Computed values

## Sc₂AlN₃ [C2/m, monoclinic], using the Sc₂GaN₃ cell parameters
r²SCAN results
remark: without LO-TO splitting
maximum zone-center phonon frequency (no LO-TO splitting): 735 cm⁻¹